Computed values

Task: estimate the r2SCAN+rVV10 result for C8H8ClNO2 (P2_1).
Answer: nearest neighbours (H–N) 1.01 Å, nearest neighbours (C–H) 1.08 Å, nearest neighbours (C–O) 1.23 Å, nearest neighbours (C–N) 1.36 Å, nearest neighbours (C–C) 1.37 Å and nearest neighbours (C–Cl) 1.74 Å

Q: What does r2SCAN give for MgRhIn5 (P4/mmm)?
A: The width of hyperbolic range is 0.00 eV and the mean interband ε2 from 800 to 2500 nm is 56.

Task: estimate the r2SCAN result for Y2Au3Zn4Ga (P-4m2).
Answer: electrons per atom (filled shells, Ga 4s) 1.4, band centre from the Fermi level (filled shells, Ga 4s) -6.58 eV, electrons per atom (filled shells, Ga 4p) 3.0 and band centre from the Fermi level (filled shells, Ga 4p) -3.22 eV

Task: estimate the r2SCAN result for Sc3Mg7 (C2/m).
Answer: elastic constant (C44) 19.0 GPa, elastic constant (C55) 39.9 GPa, elastic constant (C66) 49.0 GPa, elastic constant (C15) 23.6 GPa, elastic constant (C25) -10.2 GPa and elastic constant (C35) -12.1 GPa

Task: estimate the r2SCAN result for MnPt8 (Immm).
Answer: calculated band gap 0.00 eV

Task: estimate the r2SCAN+rVV10 result for Na4VSe4 (P4_2/nmc).
Answer: volume 24.9 Å³/atom

Q: What does r2SCAN+rVV10 give for C13H15ClN2O4 (P-1)?
A: The mean Bader charge (C) is 0.39 e, the mean Bader charge (H) is 0.09 e, the mean Bader charge (O) is -1.18 e, the mean Bader charge (N) is -0.70 e and the mean Bader charge (Cl) is -0.30 e.

Q: What does HSE06 give for BaMg2P2 (Fddd)?
A: The calculated least direct gap is 1.63 eV and the calculated band gap with spin-orbit coupling is 1.58 eV.

Q: What does HSE06 give for arupite (Ni3(PO4)2·8H2O)?
A: The sizes of the largest moments within atomic spheres (Ni) is 1.74 μB.

Task: estimate the r2SCAN result for LaScCu2As4 (P4mm).
Answer: mean Bader basin volume (La) 21.1 Å³, mean Bader basin volume (Sc) 11.4 Å³, mean Bader basin volume (Cu) 12.9 Å³ and mean Bader basin volume (As) 23.1 Å³

Q: What does r2SCAN give for YInSn2 (I4/mmm)?
A: The electrons per atom (filled shells, Sn 5s) is 1.4, the band centre from the Fermi level (filled shells, Sn 5s) is -7.27 eV, the electrons per atom (filled shells, Sn 5p) is 2.6 and the band centre from the Fermi level (filled shells, Sn 5p) is -3.14 eV.

Q: What does r2SCAN+rVV10 give for CaIn5S8 (F-43m)?
A: The electrons per atom (filled shells, In 5s) is 1.0, the band centre from the Fermi level (filled shells, In 5s) is -7.49 eV, the electrons per atom (filled shells, In 5p) is 1.5, the electrons per atom (filled shells, S 3p) is 4.7 and the band centre from the Fermi level (filled shells, S 3p) is -4.25 eV.

Task: estimate the r2SCAN result for Sr2MgRuO6 (R-3).
Answer: log moment slope with log volume 0.07 and hydrostatic bulk modulus 143 GPa

Task: estimate the r2SCAN result for BaAg2In2 (I4/mmm).
Answer: electrons per atom (filled shells, Ba 5p) 6.0, band centre from the Fermi level (filled shells, Ba 5p) -13.95 eV, electrons per atom (filled shells, Ag 4d) 9.8, band centre from the Fermi level (filled shells, Ag 4d) -4.97 eV, electrons per atom (filled shells, In 5s) 1.4 and band centre from the Fermi level (filled shells, In 5s) -5.57 eV

Q: What does r2SCAN give for Sc3AuAl3Ge2 (P-62m)?
A: The absorption of a small sphere in water (400 to 700 nm) is 12 μm²/μm³ and the absorption of a small sphere in water (700 to 1350 nm) is 5.0 μm²/μm³.

Q: What does HSE06 give for Sr2SnO2S2 (C2/m)?
A: The calculated band gap is 3.48 eV.

Q: What does r2SCAN give for Y2AuS (Cmcm) (remark: metallic, and in good metals electrons carry most of the heat)?
A: The bulk over shear modulus is 2.38, the longitudinal sound speed is 4.43 km/s, the transverse sound speed is 2.30 km/s, the mean sound speed is 2.57 km/s, the Debye temperature is 270 K and the minimum lattice thermal conductivity is 0.62 W/(m K).

Task: estimate the r2SCAN result for Ta3CrB8 (P6/mmm).
Answer: mean interband ε2 from 800 to 2500 nm 63

Q: What does r2SCAN give for MnPd3Ga (C2/c)?
A: The mean Bader charge (Mn) is 0.92 e, the mean Bader charge (Pd) is -0.49 e and the mean Bader charge (Ga) is 0.54 e.

Q: What does r2SCAN give for MnNiIr2 (I-4m2)?
A: The states at the Fermi level is 1.08 per eV per atom.

Q: What does r2SCAN give for Co4Pt3 (I4/mmm)?
A: The electrons per atom (filled shells, Co 3d) is 7.7, the band centre from the Fermi level (filled shells, Co 3d) is -2.85 eV, the electrons per atom (filled shells, Pt 5d) is 9.0 and the band centre from the Fermi level (filled shells, Pt 5d) is -3.75 eV.

Task: estimate the r2SCAN result for CaCo2Ga5 (Immm).
Answer: energy of formation -0.27 eV/atom

Task: estimate the r2SCAN+rVV10 shifted to the HSE06 gap result for C12H12AgCuN3O7 (P-1).
Answer: refractive index at long wavelengths 1.71, electronic permittivity 2.93, refractive index at 589 nm 1.74, birefringence at long wavelengths 0.357, birefringence at 589 nm 0.389 and Abbe number 33

Task: estimate the r2SCAN+U result for KSrCrO4 (Pnma).
Answer: electron mass (along b) 2.5 m_e, electron mass (along c) 10 m_e and electron mass (along a) 10 m_e

Q: What does r2SCAN give for Ti3GeN (Cmcm)?
A: The colour CIELAB (L*) is 75, the colour CIELAB (a*) is 3, the colour CIELAB (b*) is 3 and the colour CIELAB (C*) is 4.

Task: estimate the HSE06 result for GaPaSnO6 (P-31c).
Answer: calculated least direct gap 4.85 eV, calculated band gap with spin-orbit coupling 4.59 eV and calculated least direct gap with spin-orbit coupling 4.66 eV

Q: What does r2SCAN+U give for Zn2VO4 (P4_122)?
A: The hole mass (in the ab plane) is 6.7 m_e and the hole mass (along c) is 14 m_e.

Q: What does r2SCAN+rVV10 shifted to the HSE06 gap give for double perovskite cesium sodium lanthanum chloride?
A: The onset of direct absorption at 10 per μm is 6.71 eV, the direct absorption at 589 nm is 0.00 per μm and the efficiency of an ideal solar cell 0.5 μm thick by direct absorption is 0.0 %.

Q: What does r2SCAN give for Sr2Mg6Ga3 (P-62m)?
A: The interband ε2 (0.5 eV) is 95, the interband ε2 (0.75 eV) is 49, the interband ε2 (1 eV) is 30, the interband ε2 (1.25 eV) is 25, the interband ε2 (1.5 eV) is 21 and the interband ε2 (2 eV) is 14.

Task: estimate the r2SCAN+rVV10 result for KBa2Br5 (Immm).
Answer: energy of formation -2.30 eV/atom

Task: estimate the r2SCAN+rVV10 result for LiMgGa2Br5 (Cmc2_1).
Answer: energy above hull 101 meV/atom, cohesive energy 3.03 eV/atom and density 3.94 g/cm³

Q: What does r2SCAN give for Y2Pd2Zn15 (R-3m)?
A: The energy of formation is -0.37 eV/atom.